DFT results

With rVV10, we obtain for Sr substituting for Cs in CsKPdH4 in I-4m2 (1 in 4) (remark: doubtful) a total spin moment per cell of 0.000 Bohr magnetons and a largest single-site spin moment (m_max) of 0.000 Bohr magnetons.
Calculations on the (0 0 1) surface plane of LaIn3Bi2 in No. 15 (4.6 Å thick layer) with optPBE-vdW (remark: doubtful: it includes the strain energy of another functional's geometry) yield a surface energy γ of 0.50 J/m².
Calculations on HfNi6Zn in P-6m2 with MACE-MPA-0 (machine-learned potential) yield a cell volume per atom of 12.3 A^3/atom.
With HSE03, we obtain for LiCu3AgZn4 in No. 44 a theoretical electronic band gap of 0.00 eV.
With r2SCAN, we obtain for Ba3SrSn2O8 in No. 8 (remark: doubtful) a hole effective mass mh* harmonically averaged over directions of 1.509 mₑ.
With HSE06, we obtain for an aluminum-for-niobium substitution (Al_Nb) in KNbO3 in No. 6 (1 out of 8) a total spin moment per cell of 2 Bohr magnetons and a largest single-site spin moment (m_max) of 0.700 Bohr magnetons.
Calculations on the (100) surface of Rh2CoSb in I4/mmm (7.9 Å film) with PBEsol+DMFT yield a maximum long-time d-shell magnetic moment in the paramagnetic phase of 1.901 Bohr magnetons and a largest unscreened (instantaneous) d-shell local moment of 1.985 Bohr magnetons.
With AM05, we obtain for a tin-for-germanium substitution (Sn_Ge) (next to 6 Cu and 3 Rh) in CuRhGe in No. 189 (1 out of 9) (remark: doubtful: it includes the strain energy of another functional's geometry) a substitution energy E_sub of 0.58 eV.
With LMBJ, we obtain for a beryllium-for-nitrogen substitution (Be_N) in AgNCO in No. 11 (1 out of 12) a theoretical E_LUMO − E_HOMO of 1.803 eV.
Calculations on ZnAlAsSe in R3m with HSE06 yield a ΔHf of -0.75 eV per atom.
Calculations on C substituting for S (site 4 of 4) in Ta2CuS4 in P3m1 (1 in 16) with r²SCAN+D3(BJ) yield a N(E) within ~0.4 eV of EF of 0.400 states/eV per atom.
Calculations on ZrCuAl in No. 189 with r2SCAN yield an a-axis lattice constant of 6.574 angstrom, a unit-cell parameter c of 3.967 angstrom, a volumetric mass density of 6.098 g/cm3, a nearest-neighbor distance averaged over all atoms of 2.602 angstrom and a minimum nearest-neighbour distance of 2.528 angstrom.